{"formula": "Mn2CuNiSe4", "sg": "P-42m", "xc": "WC", "remark": "doubtful: it includes the strain energy of another functional's geometry", "enthalpy of formation [eV per atom]": -0.21}
{"formula": "Nb2MoGe2", "sg": "P4/mbm", "xc": "rMS-RPBEl", "enthalpy of formation [eV per atom]": -0.37}
{"formula": "chi-WCo3", "xc": "HSE06 hybrid DFT", "remark": "doubtful", "enthalpy of formation [eV per atom]": 0.32}
{"formula": "Sc6O3N2", "sg": "#12", "xc": "DFT (PBEsol)", "enthalpy of formation [eV per atom]": -2.52}
{"formula": "Sc5RhPt4 intermetallic", "sg": "#123", "xc": "r2SCAN meta-GGA", "enthalpy of formation [eV per atom]": -1.28}
{"formula": "lead zinc sulfide (PbZn5S6)", "sg": "#156", "xc": "DFT (PBEsol)", "enthalpy of formation [eV per atom]": -0.71}
{"formula": "In4BP2As3", "sg": "#160", "xc": "HSE06 hybrid DFT", "remark": "doubtful: it includes the strain energy of another functional's geometry", "enthalpy of formation [eV per atom]": -0.10}
{"formula": "Zr2N2Te", "sg": "P-3m1", "xc": "PET-OMAD-S (machine-learned potential)", "enthalpy of formation [eV per atom]": -1.57}
{"formula": "yttrium lutetium indium oxide (YLuIn2O6)", "sg": "#164", "xc": "r2SCAN meta-GGA", "enthalpy of formation [eV per atom]": -2.85}
{"formula": "cobalt nickel selenide (CoNi3Se4)", "sg": "#215", "xc": "r2SCAN meta-GGA", "enthalpy of formation [eV per atom]": -0.29}
{"formula": "NiSi2P3", "sg": "#9", "xc": "AM05", "enthalpy of formation [eV per atom]": -0.26}
{"formula": "barium silver silicide (BaAg2Si)", "sg": "#160", "xc": "vdW-DF2", "remark": "doubtful: it includes the strain energy of another functional's geometry", "enthalpy of formation [eV per atom]": -0.09}
{"formula": "ZnBH5", "sg": "#15", "xc": "DFT (PBEsol)", "enthalpy of formation [eV per atom]": 0.05}
{"formula": "tetragonal barium titanate", "lab value": "formation enthalpy = -1659.8 kJ/mol (298 K)", "xc": "HSE06 hybrid DFT", "enthalpy of formation [eV per atom]": -3.28}
{"formula": "ZrFe2B4", "sg": "Immm", "xc": "DFT (PBEsol)", "enthalpy of formation [eV per atom]": -0.58}
{"formula": "Ge10SiC", "sg": "#8", "xc": "DFT (PBEsol)", "enthalpy of formation [eV per atom]": 0.22}
{"formula": "MgCrRh2 intermetallic", "sg": "#123", "xc": "DFT (PBEsol)", "enthalpy of formation [eV per atom]": -0.20}
{"formula": "Au2CuBi", "sg": "Fm-3m", "xc": "r2SCAN meta-GGA", "enthalpy of formation [eV per atom]": 0.25}
{"formula": "HfZrSiSe6", "sg": "#156", "xc": "DFT (PBEsol)", "enthalpy of formation [eV per atom]": -0.65}
{"formula": "ReRu3", "sg": "P63/mmc", "xc": "DFT (PBEsol)", "enthalpy of formation [eV per atom]": -0.09}
{"formula": "scandium hafnium gold silicide (ScHfAu4Si2)", "sg": "#38", "xc": "HSE06 hybrid DFT", "enthalpy of formation [eV per atom]": -0.50}
{"formula": "cesium sodium phosphide (CsNa2P)", "sg": "#225", "xc": "OFR2", "enthalpy of formation [eV per atom]": -0.24}
{"formula": "hafnium tantalum nickel silicide (Hf2TaNiSi4)", "sg": "#25", "xc": "HSE06 hybrid DFT", "remark": "doubtful: it includes the strain energy of another functional's geometry", "enthalpy of formation [eV per atom]": -0.38}
{"formula": "Ge3AsO4F3", "sg": "#1", "xc": "DFT (PBEsol)", "enthalpy of formation [eV per atom]": -1.58}